DFT results

compound; symmetry; case; theory; remark; CBM depth below vacuum [eV]
orthorhombic ordered AlAs0.6Sb0.4 (0 1 0) surface; Imm2; thickness t = 10.4 Å; PBEsol+D3; -; 4.56
tetragonal FrK2NbO4 (1 0 0) surface; I-42m; thickness t = 16.2 Å; mBEEF; -; 2.18
trigonal Ba2SnTe3 (11-20) surface; P-3m1; thickness t = 9.5 Å; DFT-r2SCAN; -; 2.37
monoclinic elemental silicon (Si); P21/m; (0 1 0)-oriented surface, H-terminated 3.8 Å slab; DFT (LDA); -; 2.87
Cd3Zn2S2Te3; R3m; (11-20) surface, 6.4 Å film; DFT-r2SCAN; -; 3.64
Cs2VF4; I4/mmm; (100) surface, 8.5 Å film; DFT-HSE06; not the ground state; 0.68
InGaS2; P21/m; (100) surface, 12.7 Å film; TASK; -; 3.36
hexagonal lithium iodate (10-10) surface; -; thickness t = 9.4 Å; HSE06@PBE; -; 2.28
cubic Cs2AgRhF6 (1 1 0) surface; Fm-3m; thickness t = 9.3 Å; DFT-HSE06; -; 3.56
KZnP; -; thin (11-20)-oriented layer, ~10 Å thick, indexed on the ordered crystal's axes; DFT-PBEsol; -; 2.59
tetragonal YBiV2O8 (1 0 0) surface; I-4m2; thickness t = 7.2 Å; r2SCAN+rVV10; -; 4.05
cubic Rb3RhH6 (1 1 0) surface; Fm-3m; thickness t = 12.2 Å; r2SCAN+rVV10; -; 1.20
Te2SeO7; -; Bi substituting for Te in a sheet, 1 in 8; mBEEF; -; 8.06
CoPS; P21/c; (010) surface, 5.3 Å film; r2SCAN+rVV10; -; 4.87
tetragonal B2CS (1 1 0) surface; I-42d; thickness t = 8.8 Å; DFT (LDA); -; 4.54
VPt3S2Se6; -; two-dimensional crystal; DFT-HSE06; -; 4.83
trigonal MgBe2P2 (11-20) surface; P-3m1; thickness t = 5.4 Å; WC; -; 4.37
monoclinic Li3AlGa2O6 (0 1 0) surface; Cm; thickness t = 13.8 Å; HSE12; -; 3.48
wolframite-type gallium orthotantalate (0 0 1) surface; -; thickness t = 12.4 Å; SCAN+rVV10; -; 3.79
NaAuSe2; P21/c; (010) surface, 12.5 Å film; DFT-r2SCAN; -; 4.80
Hf2Zr3S7Se3; -; sheet; vdW-DF-C09; -; 5.28
orthorhombic MgZn2S3 (1 0 0) surface; Cmc21; thickness t = 5.8 Å; DFT-HSE06; -; 3.02
CsAcS2; R3m; (11-20) surface, 4.4 Å film; r2SCAN+rVV10; -; 1.62
trigonal ordered Cd0.5Hg0.5S0.5Se0.5 (11-20) surface; P3m1; thickness t = 6.3 Å; DFT (LDA); -; 4.41